Compound & Space group & Case & Method & Remark & Result \\
\hline
Ni6Ge2Si & P-62m & (10-10) surface, 22.2 Å film & PBEsol & - & surface energy 1.98 J/m2 \\
1T'-TaTe2 & C2/m & substitutional La impurity at the Ta site (site 1 of 2), 1 of 9 replaced & r²SCAN+D3(BJ) & - & density of states within about 0.4 eV of the Fermi level 0.482 states/eV per atom \\
MoRhP & Pnma & neutral Rh vacancy, 24-atom cell, from the pure elements & PBEsol & - & formation energy 1.94 eV \\
ScCr2Ga4 & I4/mmm & (101) surface, 7.8 Å film & r²SCAN+rVV10 & doubtful: the cells may be in different spin or electronic states, so their differences needn't come from the stated change & net magnetic moment 0.91 μB/atom \\
BiScCa2O6 & P21/c & - & HSE06 & - & calculated widest gap near the Fermi level 3.720 eV; calculated gap between filled and empty levels 3.720 eV \\
InNi2Zr2 (110) & Cmmm & 3.8 Å thick film & r2SCAN & - & surface energy 1.98 J/m2 \\
Bi6Y5La (010) & C2/m & 20.0 Å thick film & r2SCAN & - & density of states within about 0.2 eV of the Fermi level 0.196 states/eV per atom \\
NiMo3 & Pm-3n & substitutional Ta impurity at the Mo site, 1 of 24 replaced & HSE06 & doubtful: it includes the strain energy of another functional's geometry & substitution energy -0.26 eV \\
As4SeS3Br4 & Cm & - & r²SCAN+D3(BJ) & doubtful: the cell and its end members may not have kept one structure & energy of mixing from AsSBr and AsSeBr in the P21/m structure -2.001 meV/atom \\
MnPt3O8 & - & neutral O vacancy (next to 1 Mn and 2 Pt) in a sheet, 36-atom cell & HSE06 & not the ground state & electron affinity 6.52 eV \\
Ni5Ru (010) & Pmmn & 3.7 Å thick film & HISS & - & net magnetic moment 1.10 μB/atom \\
A15-type V3Ge & - & substitutional Mn impurity at the vanadium site, 1 of 24 replaced & TM & - & density of states within about 0.4 eV of the Fermi level 1.174 states/eV per atom \\
BiPd3Ca2 & R-3m & - & vdW-DF-cx & - & density of states within about 0.4 eV of the Fermi level 0.452 states/eV per atom \\
AgSc4Mg & - & thin film exposing the (101) face, approximately 13 Å thick & PBEsol+SOC & - & work function 3.20 eV \\
Sc2Rh5CuB2 & P4/mbm & Li substituting for Cu, 1 in 4 & HSE06 & - & density of states within about 0.4 eV of the Fermi level 0.329 states/eV per atom \\
AlYSi & P-62m & - & rMS-RPBEl & doubtful: it includes the strain energy of another functional's geometry & formation energy -0.56 eV/atom \\
Zn2MgSe3 (100) & I-4m2 & 6.1 Å thick film & r²SCAN+D3(BJ) & - & electron affinity 3.38 eV \\
Co2CaB2N (100) & I4/mmm & 3.4 Å thick film & HSE12s & - & calculated band gap 0.00 eV \\
In8TeS2Se5 & - & sheet & PBEsol & doubtful & ionization energy 5.76 eV \\
RhIr3 & - & thin film exposing the (111) face, thickness ~9 Å, Fe replacing the outermost Rh atoms & PBEsol & - & spin polarisation near the Fermi level -0.39 %; largest spin moment on one atom 2.748 μB \\
ZnIrMg6 & I4/mmm & - & optB88-vdW & doubtful: it includes the strain energy of another functional's geometry & formation energy -0.18 eV/atom \\
SrHN & Cmcm & (100) surface, 12.9 Å film & HSE06 & - & distance between the film's outermost nuclei 12.18 Å; shortest distance between two atoms 1.033 Å \\
Zn2YBaGe2 & - & thin film exposing the (11-20) face, thickness: approx. 8 Å, indexing: ordered cell, substitution: Li for outermost Zn & r2SCAN & - & density of states within about 0.2 eV of the Fermi level 0.238 states/eV per atom \\
Ru3TiSc2Si3 & Cm & substitutional As impurity at the Si site (next to 3 Ru, 4 Sc and 2 Ti), 1 of 9 replaced & HSE06 & - & density of states within about 0.4 eV of the Fermi level 0.263 states/eV per atom \\